| crystal | space group | case | method | remark | result |
|---|---|---|---|---|---|
| (0001) surface of wurtzite CoO bearing 5.7 bridging OH groups per square nanometre, representing cobalt native oxide | - | reaction [C2H3O2]* + MoCl5 → Cl* + [C2H3O2]MoCl4* at a full inhibitor layer of acetic acid (bound by AcOH + OH* → C2H3O2* + H2O; 5.7 per nm²), less one molecule per cell,, surface cell area 1.40 nm², p = 10 Pa | transition-state theory on optB88-vdW//r²SCAN+rVV10 | not checked against measurements; from a constrained structure, not a true saddle; its electronic state is in doubt; other bonds change too; the product can fall back, so it assumes a further step that takes 1 s; this method nearly closes the oxide's gap; with estimated vibrations | log10(r$_{net}$ / s⁻¹) per site at 250 °C, competing reactions neglected -5.6; log10(r$_{net}$ / s⁻¹) per site at 400 °C, competing reactions neglected -6.9; log10(r$_{net}$ / s⁻¹) per site at 550 °C, competing reactions neglected -8.1 |
| amorphous mixed oxide of indium, gallium and zinc in the atomic proportions 1:1:2 | - | O atom (bonded to 1 In, 1 Ga and 1 Zn; 2.80 Å from the defect) at an O vacancy (charge 0; the missing O was bonded to 1 Ga and 3 Zn; nearest metals Ga at 1.4 Å, Zn at 1.7 Å, Zn at 2.0 Å, Zn at 2.2 Å and In at 2.9 Å) | LAK on r²SCAN geometries | such values missed their lab check; a learned potential made the glass | ¹⁷O C_Q 4.42 MHz |
| RP-type layered perovskite Sr$_3$Ti$_2$O$_7$ | - | (001) film at +2% biaxial strain, space group Fmm2 | HSE06 on r²SCAN+rVV10 geometries | not checked against measurements; functionals give different space groups | calculated band gap 3.55 eV |
| Al$_4$Ca | I4/mmm, tetragonal | ideal stoichiometry | PBEsol + transition-state theory with r²SCAN vibrations | the same calculation in r2SCAN missed its lab check on diffusion in compounds; a lower path may exist | activation energy for net-transport (non-tracer) diffusion of Al along the c axis at 300 °C 0.62 eV; log₁₀ of the c-axis Al diffusivity for net mass transport (not the tracer diffusivity) in cm²/s at 100 °C -11.1; log₁₀ of the c-axis Al diffusivity for net mass transport (not the tracer diffusivity) in cm²/s at 300 °C -8.2; log₁₀ of the c-axis Al diffusivity for net mass transport (not the tracer diffusivity) in cm²/s at 400 °C -7.4 |
| BaTiO$_3$ | P4mm, tetragonal | tetragonal perovskite structure, in tension along [110], other stresses relaxed | DFT (PBEsol) | in r2SCAN the structure is unstable, or nearly so, even before it's strained | σ$_{true}$ at 1% tensile strain 2.69 GPa; σ$_{true}$ at 2.5% tensile strain 6.55 GPa; σ$_{true}$ at 5% tensile strain 12.5 GPa; σ$_{true}$ at 7.5% tensile strain 17.9 GPa; σ$_{true}$ at 10% tensile strain 22.8 GPa; σ$_{true}$ at 12.5% tensile strain 27.1 GPa |
| amorphous In-Ga-Zn oxide (In:Ga:Zn = 2:1:1) | - | O atom (bonded to 2 In and 1 Ga at 1.83 to 2.10 Å), defect-free, quenched sample 7 | LAK on r²SCAN geometries | such values missed their lab check; a learned potential made the glass | ¹⁷O C_Q 4.22 MHz |
| alpha-Al2O3 | R-3c | N on O's site next to a vacancy of Al, charge +4, C1 symmetry, local vibrational mode: the highest of 3, mainly a stretch of O-N | DFT (r2SCAN) | - | proportion of the vibrational mode's kinetic energy localised on the nitrogen of the defect 0.63; fraction of the mode's kinetic energy on one O atom 1.20 Å from the defect N atom 0.35; tilt of the defect N atom's oscillation direction away from the c-axis 69 degrees |
| gaseous allyl | - | name: allyl radical | CCSD(T)//ωB97X-D3(BJ) | not checked against measurements | VIE 8.08 eV; electron affinity at the fixed neutral geometry 0.33 eV; E(neutral) − E(anion) at the anion's equilibrium geometry 0.46 eV |